DFT results

Calculations on the (0 0 1) surface plane of wolframite-type ScTaO₄ (5.1 Å thin film) with SevenNet-0+D3(BJ) (machine-learned potential) yield a γ_surf of 1.42 J m-2.

With DFT (LDA), we obtain for the (0001) surface plane of trigonal Au₂Cu (P3̄m1) (19.8 Å thin film) (remark: doubtful: it includes the strain energy of another functional's geometry) a γ_surf of 0.97 J m-2.

Calculations on the (0 1 0) surface plane of monoclinic GaAl₃PAs₃ (Cm) (8.0 Å thin film) with DFT (r2SCAN) (remark: doubtful: it includes the strain energy of another functional's geometry) yield a γ_surf of 0.85 J m-2.

With DFT-PBE, we obtain for the (110) surface of Na4H3F (P4/mmm) (7.2 Å film) a γ_surf of 0.21 J m-2.

With DFT-PBE, we obtain for the (0 1 0) surface plane of monoclinic PdNi₃GeSi (P2₁/m) (7.5 Å thin film) a γ_surf of 1.63 J m-2.

With DFT (r2SCAN), we obtain for the (110) surface of CoPd (Pmmm) (4.2 Å film) (remark: doubtful: it includes the strain energy of another functional's geometry) a γ_surf of 1.68 J m-2.

With DFT-PBEsol, we obtain for the (0 1 0) surface plane of orthorhombic SnS (Pnma) (10.0 Å thin film) a γ_surf of 0.47 J m-2.

With DFT-PBE, we obtain for the (112̄0) surface plane of anti-CdCl2-type Y₂C (3.6 Å thin film) a γ_surf of 1.09 J m-2.

With DFT-PBEsol, we obtain for the (10-10) surface of In6PSb5 (P-3m1) (7.3 Å film) (remark: doubtful: it includes the strain energy of another functional's geometry) a γ_surf of 0.47 J m-2.

With DFT-PBEsol, we obtain for the (112̄0) surface plane of hexagonal TiW₂CN₂ (P6̄m2) (8.6 Å thin film) a γ_surf of 3.59 J m-2.

With DFT-PBEsol, we obtain for the (1 1 0) surface plane of chalcopyrite MgSiN₂ (11.4 Å thin film) a γ_surf of 2.20 J m-2.

With DFT (r2SCAN), we obtain for the (010) surface of HfPt2Se5Te (Cm) (5.6 Å film) (remark: doubtful: it includes the strain energy of another functional's geometry) a γ_surf of 0.85 J m-2.

With vdW-DF-cx, we obtain for the (1 0 0) surface plane of Z phase (NbCrN) (6.0 Å thin film) a γ_surf of 3.64 J m-2.

With MACE-MPA-0 (machine-learned potential), we obtain for the (001) surface of Co (Fd-3m) (4.3 Å film) a γ_surf of 2.47 J m-2. Measurements on Co (Fm-3m) find a mean surface energy of 1.95 J/m² (solid-vapour, near melting point).

Calculations on the (112̄0) surface plane of trigonal PdNiBiSb (P3m1) (4.1 Å thin film) with DFT-PBE yield a γ_surf of 0.52 J m-2.

With DFT-PBE, we obtain for the (1 1 0) surface plane of galena (PbS) (Fm3̄m) (12.5 Å thin film) (remark: doubtful: it includes the strain energy of another functional's geometry) a γ_surf of 0.29 J m-2.

With SevenNet-l3i5 (machine-learned potential), we obtain for the (1 1 0) surface plane of C1b NiMnSb (6.3 Å thin film) a γ_surf of 1.26 J m-2.

Calculations on the (001) surface of rock-salt NaCl (Fm-3m) (14.0 Å film) with MS2 (remark: doubtful: it includes the strain energy of another functional's geometry) yield a γ_surf of 0.18 J m-2. In the lab, it shows a surface energy of 0.3 J/m² ((001) face, extrapolated to 0 K, cleavage or contact angle).

With DFT-PBEsol, we obtain for the (001) surface of KF (Fm-3m) (13.6 Å film) a γ_surf of 0.26 J m-2.

Calculations on the (1 0 0) surface plane of tetragonal Li₂PbGeS₄ (I4̄2m) (9.7 Å thin film) with DFT-PBEsol yield a γ_surf of 0.43 J m-2.

With DFT-PBE, we obtain for the (100) surface of NiCuAl2 (Imm2) (6.9 Å film) (remark: doubtful: it includes the strain energy of another functional's geometry) a γ_surf of 1.42 J m-2.

Calculations on the (010) surface of PdNiSi2 (Pmmn) (4.9 Å film) with DFT-PBEsol yield a γ_surf of 1.58 J m-2.

Calculations on the (1 0 0) surface plane of tetragonal HfO₂ (3.5 Å thin film) with revPBE (remark: doubtful: it includes the strain energy of another functional's geometry) yield a γ_surf of 0.66 J m-2.

With EAM (force field), we obtain for the (0001) surface plane of alpha2-Ti₃Al (4.6 Å thin film) a γ_surf of 1.25 J m-2.

With bond-order (force field), we obtain for the (010) surface of Cd3SeTe2 (Imm2) (13.5 Å film) a γ_surf of 0.59 J m-2.

Calculations on the (1 1 1) surface plane of antifluorite Li₂O (16.0 Å thin film) with DFT (r2SCAN) (remark: doubtful: it includes the strain energy of another functional's geometry) yield a γ_surf of 0.66 J m-2.

Calculations on the (0 1 0) surface plane of monoclinic MgV₂O₆ (C2/m) (3.5 Å thin film) with LAK (remark: doubtful: it includes the strain energy of another functional's geometry) yield a γ_surf of 0.46 J m-2.

Calculations on the (0 1 0) surface plane of monoclinic Sc₂AlIn₃N₆ (C2/m) (4.8 Å thin film) with DFT (r2SCAN) (remark: doubtful: it includes the strain energy of another functional's geometry) yield a γ_surf of 2.19 J m-2.

Calculations on the (0 1 0) surface plane of monoclinic ordered PdGe₀.₅Si₀.₅ (P2₁/m) (5.2 Å thin film) with DFT (r2SCAN) (remark: doubtful: it includes the strain energy of another functional's geometry) yield a γ_surf of 1.27 J m-2.

Calculations on the (112̄0) surface plane of rhombohedral CSi₇ (R3m) (3.7 Å thin film) with DFT (LDA) (remark: doubtful: it includes the strain energy of another functional's geometry) yield a γ_surf of 0.98 J m-2.

With DFT (LDA), we obtain for the (001) surface of rutile GeO2 (P42/mnm) (7.2 Å film) (remark: doubtful: it includes the strain energy of another functional's geometry) a γ_surf of 2.68 J m-2.

With MACE-MPA-0 (machine-learned potential), we obtain for the (1 1 0) surface plane of rock salt SrTe (7.1 Å thin film) a γ_surf of 0.63 J m-2.